Calculated properties

Formula; Symmetry; Theory; ρλ along the worst axis [×10⁻¹⁶ Ω m²]; Current spin polarisation P [%]
Y₂V₄Ga₃C₃; C2/c; r²SCAN; 34.0; 2